Computed values

When a (010)-oriented surface of TaPd2 (#71) (t_film = 5.8 Å) is calculated with DFT-PBEsol, the E_surf is 2.81 J m⁻².